Zr5Te4 [I4/m], B substituting for Te, 1 in 12 by MS1 (remark: doubtful: it includes the strain energy of another functional's geometry) => ΔE_sub 2.89 eV